First-principles data

OH-terminated amorphous SiO2 (4.1 OH nm⁻²), surface O atom (bonded to H and Si, and to Hf of the adsorbate; donating an H bond to O; 0.8 Å below the adsorbate-free surface's top heavy atom) beside the adsorbed product of the step O-H* + HfCl4 → O-HfCl3* + HCl, coverage 0.69 per nm²; r2SCAN ΔSCF on r2SCAN+rVV10 geometries (remark: its lab check passed, but had no case like this; one small patch, and a learned potential made the glass; the surface is metastable, as it has a lower form; the product may have lower forms); core-level O 1s binding energy (from the vacuum level of the adsorbate-free surface, calibrated to one measured line) 539.58 eV; core-level O 1s binding-energy shift (relative to the substrate's own line) 1.38 eV; initial-state part of the O 1s shift (relative to the substrate's own line) 1.27 eV; final-state (screening) part of the O 1s shift (relative to the substrate's own line) 0.11 eV
OH-terminated amorphous Al2O3 (7.2 OH nm⁻²), surface O atom (bonded to 3 Al; 3.8 Å below the adsorbate-free surface's top heavy atom) beside reacted InMe3 (split into C2H6In (on O) and CH3 (on Al)), coverage 0.90 per nm²; r2SCAN ΔSCF on r2SCAN+rVV10 geometries (remark: its lab check passed, but had no case like this; one small patch, and a learned potential made the glass; the surface is metastable, as it has a lower form; other products may be lower); core-level O 1s binding energy (from the vacuum level of the adsorbate-free surface, calibrated to one measured line) 535.77 eV; core-level O 1s binding-energy shift (relative to the substrate's own line) -0.26 eV; initial-state part of the O 1s shift (relative to the substrate's own line) -0.18 eV; final-state (screening) part of the O 1s shift (relative to the substrate's own line) -0.08 eV
amorphous HfO2 surface at a coverage of 6.7 F atoms per nm², surface O atom (bonded to H and 3 Hf; 3.4 Å below the adsorbate-free surface's top heavy atom) beside reacted acetic acid (split into C2H3O2 (on Hf) and H (on O)), coverage 0.84 per nm²; PBEsol ΔSCF on r2SCAN+rVV10 geometries (remark: its lab check passed, but had no case like this; one small patch, and a learned potential made the glass; the surface is metastable, as it has a lower form; other products may be lower); core-level O 1s binding energy (from the vacuum level of the adsorbate-free surface, calibrated to one measured line) 537.91 eV; core-level O 1s binding-energy shift (relative to the substrate's own line) 2.13 eV
GaN(10-10) with one OH on each surface Ga atom and one H on each surface N atom, surface O atom (bonded to H and Ga; accepting an H bond from N; level with the surface's top heavy atom; one of 6 alike); r2SCAN ΔSCF on r2SCAN+rVV10 geometries (remark: its lab check passed, but had no case like this); core-level O 1s binding energy (from the vacuum level, calibrated to one measured line) 536.26 eV
amorphous InGaZnO4 with 6.9 OH per nm², surface O atom (bonded to H and Ga, and to Si of the adsorbate; 1.1 Å below the adsorbate-free surface's top heavy atom) beside intact adsorbed SiH(NMe2)3, coverage 0.86 per nm²; PBEsol ΔSCF on r2SCAN+rVV10 geometries (remark: its lab check passed, but had no case like this; one small patch, and a learned potential made the glass; the surface is metastable, as it has a lower form; at best metastable, as a reacted form is lower); core-level O 1s binding energy (from the vacuum level of the adsorbate-free surface, calibrated to one measured line) 536.36 eV; core-level O 1s binding-energy shift (relative to the substrate's own line) 1.72 eV
bare Mo(110), O atom (bonded to C and Si, and to Mo of the surface; one of 2 alike) of intact adsorbed Si(OEt)4, coverage 0.89 per nm²; PBEsol ΔSCF on r2SCAN+rVV10 geometries (remark: its lab check passed, but had no case like this; partly dissociated, with a bond stretched by over 18%); core-level O 1s binding energy (from the Fermi level, calibrated to one measured line) 532.08 eV
clean Pt(111), O atom (in O3Ru; bonded to Ru) of the adsorbed product of the step RuO4 → RuO3* + O*, coverage 0.94 per nm²; PBEsol ΔSCF on r2SCAN+rVV10 geometries (remark: its lab check passed, but had no case like this; the program warned about the relaxation's electronic state; the product may have lower forms); core-level O 1s binding energy (from the Fermi level, calibrated to one measured line) 529.55 eV
hydroxylated anatase TiO2(001), with 4.7 terminal OH per nm², surface O atom (bonded to 2 Ti, and to Hf of the adsorbate; 0.9 Å below the adsorbate-free surface's top heavy atom) beside reacted Hf(NMe2)4 (turned into C8H25HfN4 (with H from the slab, on O and Ti)), coverage 0.78 per nm²; PBEsol ΔSCF on r2SCAN+rVV10 geometries (remark: its lab check passed, but had no case like this; the real surface's full reconstruction is left out; other products may be lower); core-level O 1s binding energy (from the vacuum level of the adsorbate-free surface, calibrated to one measured line) 536.28 eV; core-level O 1s binding-energy shift (relative to the substrate's own line) 0.60 eV